Simulation summary

Calculations on interstitial Cl in C (Fd-3m) (charge -1) with r2SCAN meta-GGA yield a minimum chlorine–carbon separation r<sub>min</sub> of 1.46 angstrom, a k<sub>stretch</sub>(Cl–C) for the nearest C of 60.2 eV/Å², a Cl–C distance (2nd to 3rd nearest C atoms) of 1.68 angstrom and a k<sub>stretch</sub>(Cl–C) for the 2nd–3rd closest C atoms to Cl of 12.5 eV/Å².